Simulation summary

trigonal Zn7MgO8 (P3m1, trigonal) by r²SCAN shifted to the HSE06 gap => refractive index for 589 nm light polarised normal to the c axis 1.96, n (E ∥ c, λ = 589 nm) 1.97
monoclinic Ag2SrGeF8 (P2/m, monoclinic) by r2SCAN => theoretical band gap E_g 2.19 eV
monoclinic CoZn2PoO6 (C2/c, monoclinic) by r²SCAN+U => energy above the convex hull 79 meV/atom, ρ 6.77 g/cm3, formation energy per atom including spin-orbit coupling -1.222 eV atom⁻¹
Li2PaSe3 (Immm) by HSE06 => theoretical band gap E_g 2.08 eV